Crystal; Space group; Case; Method; Remark; Result
InRu2O6; P-3m1; (20-21) surface, ending in 4 O over Ru2O2; r²SCAN; -; moment within spheres of topmost atoms (Ru) 0.81 μB
Cu3PS2Se2; Pmn21; S-site As; r2SCAN with HSE06 band edges; -; "unpaired electrons (charge 0) 1; unpaired electrons (charge -1) 0.00"
Zn7P10; Fdd2; O on P's site, site 16b at 0.08 0.25 0.21; r2SCAN with HSE06 band edges; -; "transition level above valence band (+1/-1) 1.49 eV; transition level below conduction band (+1/-1) 0.62 eV"
columbite-type zinc metavanadate; -; (1 1 0) slab, O termination above O and V; r²SCAN; -; surface energy 0.73 J/m2
CuGeLa3S7; P63; hole self-trapping; r²SCAN; -; "trapping energy 0.15 eV; level above valence band 0.43 eV; distortion energy 0.28 eV"
CrITe; Pmmn; -; r2SCAN+rVV10; -; "layer net moment 3.02 μB per formula unit; layer thickness between outermost nuclei 6.20 Å; layer spacing in the crystal 8.44 Å; shortest contact between layers 4.08 Å"
YNi2Ge2; I4/mmm; (103) surface, ending in Ni over Ge; r²SCAN; -; tensile surface stress averaged over directions 1.1 N/m
GeNTi3; Cmcm; (0 0 1) slab, Ti termination above N; r²SCAN; -; work function 3.55 eV
BiGeTe3; P-31m; Te-site Sb, under the most favorable growth conditions for the defect; r2SCAN+rVV10 with HSE06 band edges; -; "formation energy with Fermi level at valence band top (charge +1) 0.89 eV; formation energy with Fermi level at valence band top (charge 0) 0.89 eV; formation energy with Fermi level at valence band top (charge -1) 0.91 eV"
GeSe3Si; P-31m; -; r2SCAN+rVV10; -; "exfoliation energy 20.3 meV/Å²; exfoliation energy 71 meV/atom; exfoliation energy from a better stacking 21.4 meV/Å²; layer states at Fermi level 0.48 per eV per atom; layer work function 5.38 eV"
Co2MnO6; P-1; -; r2SCAN+U+rVV10; -; "layer thickness between outermost nuclei 1.91 Å; layer strain when freed -0.2 %; layer spacing in the crystal 4.39 Å; shortest contact between layers 2.97 Å"
dilithium peroxide; C2/m; O-site F; HSE; further charges may be stable; "transition level above valence band (0/-1) 1.93 eV; transition level below conduction band (0/-1) 2.97 eV"